Calculated properties

formula; space group; system; method; lowest q = 0 optical phonon frequency ν_opt (minus sign if imaginary) [cm-1]
SrMgPtGe2; I-4m2; +2.25% biaxial strain in the (001) plane; HSE12; 63.49
calcium rhodium thallium silicide (CaRh2TlSi); I4mm; at p = 5 GPa; GGA-PBEsol; 106.1